Crystal & System & Theory & Remark & Formation energy (charge -1) [eV] \\
\hline
interstitial O in amorphous Ga2O3 & at a site where it rests at charge 0 as a peroxide ion, with O bonded to Ga at 1.97 Å, Ga at 2.01 Å, and O bonded to Ga at 1.88 Å, Ga at 2.12 Å, Fermi level at the conduction band minimum, against ½O2 & HSE & a learned potential made the glass; not checked against measurements, and a related check on crystals missed; a single hole may be bound too weakly; one site in one model & -0.23 \\